a 6-layer stack of MoS2 in AbA BcB CaC AbA BcB CaC stacking, sites lettered from the bottom, anions in capitals | optB86b-vdW (remark: not checked against measurements) | VBM relative to the vacuum level above: -5.591 eV | CBM energy referenced to the top-surface vacuum level: -4.718 eV